{"formula": "Hf₉Pd₁₁", "sg": "I4/m", "case": "at a pressure of 4 GPa", "xc": "PET-OMat-S (machine-learned potential)", "V/N [Å3/atom]": 17.7}
{"formula": "Al₈Cu₃NiRu₄", "sg": "Amm2", "xc": "WC", "density of states N(E) averaged over approximately E_F ± 0.4 eV [states/eV per atom]": 0.351}
{"formula": "Ga2Si2P3Br3", "case": "sheet", "xc": "DFT-LDA", "theoretical electronic band gap [eV]": 1.92}
{"formula": "Al₃Ru₂", "sg": "I4/mmm", "case": "at a pressure of 2.5 GPa", "xc": "CHGNet 0.3.0 (machine-learned potential)", "V/N [Å3/atom]": 13.7}
{"formula": "AlCu₂Nb", "sg": "Fm3̄m", "xc": "GGA-PBEsol", "remark": "without LO-TO splitting", "ω_max(Γ) [cm^-1]": 271}
{"formula": "Ag₃BrSe₃Te", "sg": "R3m", "xc": "GGA-PBEsol", "V/N [Å3/atom]": 27.3}
{"formula": "Cs2KYBr6", "sg": "Fm-3m", "case": "+3.6% biaxial strain in the (001) plane", "xc": "B3PW91", "theoretical direct band gap [eV]": 5.760}
{"formula": "Cs₂F₆LiRh", "sg": "P3̄m1", "case": "[112̄0] axis strained uniaxially by -2%", "xc": "EV93", "remark": "doubtful", "electron effective mass [m0]": 7.51}
{"formula": "C₂GaGeHf₄", "sg": "P6̄m2", "xc": "OFR2", "ΔE_f [eV/atom]": -0.89}
{"formula": "AgPd", "sg": "Pmmn", "xc": "EAM (force field)", "bulk modulus [GPa]": 137}
{"formula": "As₂CsMg₃PZn", "sg": "Pmm2", "case": "biaxially strained by -1% in the (010) plane", "xc": "SCAN0", "theoretical direct band gap [eV]": 2.551, "optical transition energy (median) [eV]": 5.731}
{"formula": "AlNTi₂", "sg": "P6₃/mmc", "xc": "r2SCAN+rVV10", "V/N [Å3/atom]": 13.0}
{"formula": "FeIr₄La₂Si₃", "sg": "P4̄m2", "xc": "HSE", "remark": "not the ground state", "magnetization M [μB/atom]": 0.27}
{"formula": "Ir₃NbV₂", "sg": "P4/mmm", "xc": "SevenNet-0 (machine-learned potential)", "remark": "without LO-TO splitting", "ω_max(Γ) [cm^-1]": 258}
{"formula": "BaF₆Mn₂", "sg": "P3̄1m", "xc": "MACE-MPA-0 (machine-learned potential)", "C44 [GPa]": 27.05, "Poisson's ratio from the Hill-averaged bulk and shear moduli": 0.344, "speed of sound (longitudinal, polycrystalline) [km s⁻¹]": 4.645, "transverse acoustic velocity v_T in polycrystalline form [km s⁻¹]": 2.267, "Debye temperature from elastic constants [K]": 291.0}
{"formula": "YCoZn4", "sg": "F-43m", "case": "at 5 GPa", "xc": "r²SCAN", "lattice parameter a [Å]": 7.047, "crystal density [g cm⁻³]": 7.769, "average nearest-neighbor distance ⟨d_NN⟩ [Å]": 2.617, "shortest Co–neighbor distance in the first coordination shell [Å]": 2.919, "maximum distance from Co to its first-shell neighbors [Å]": 3.051, "relative volume change [%]": -4.090}